compound, system, method, remark, initial-state ΔBE(In 1s) vs. the In mean in the defect-free film [eV], "In 1s binding energy shift in the initial-state approximation, relative to the same atom without the defect [eV]"
amorphous In₂O₃ (a-In₂O₃), "In atom (bonded to 6 O; 2.61 Å from the defect) at interstitial H (charge +1; as a hydroxyl; nearest metals In at 2.6 Å, In at 2.6 Å, In at 2.6 Å, In at 2.7 Å and In at 2.8 Å)", r2SCAN, "not checked against measurements; a learned potential made the glass; without the cell's charged background, about 0.2 eV higher per unit of positive charge; with the core hole its sign may differ", -0.13, 0.26